UCo2Ge2 (I4/mmm) | r²SCAN | shear modulus: 70 GPa | Young's modulus: 180 GPa
Ga2SiSe (I-42d, no. 122), temperature: 300 | Boltzmann equation in the hybrid HSE06 | mean lattice thermal conductivity at 300 K by the Boltzmann equation in HSE06: 10.60 W/(m K) | lattice thermal conductivity in its worst direction at 300 K by the Boltzmann equation in HSE06: 9.96 W/(m K) | ratio of the best direction's lattice thermal conductivity to the worst's at 300 K by the Boltzmann equation in HSE06: 1.10 | mean width of the phonons, as a share of their frequency, at 300 K by the Boltzmann equation in HSE06: 0.88 % | share of the lattice thermal conductivity that is tunnelling between modes at 300 K by the Boltzmann equation in HSE06: 1.31 %
Cu2MgIn2S5 (Cm, no. 8), temperature: 600, bands: hse06, doping: 19 | Boltzmann transport at a constant relaxation time (r²SCAN's bands fitted to HSE06's, with spin-orbit coupling) | Seebeck coefficient with 10¹⁹ holes per cm³ at 600 K from the bands alone: 404 μV/K | conductivity mass with 10¹⁹ holes per cm³ at 600 K: 0.92 mₑ | complexity factor with 10¹⁹ holes per cm³ at 600 K: 1.4 | peak power factor with holes at 600 K for 10 fs: 13.2 μW/(cm K²) | peak power factor with holes at 600 K for 10 fs along the best axis: 32.4 μW/(cm K²) | ratio of the best axis's peak power factor with holes at 600 K to the worst axis's at that doping: 25.4
MnCr2O8 (Pnnm, no. 58) | r²SCAN+U | shear modulus: 32 GPa | Young's modulus: 75 GPa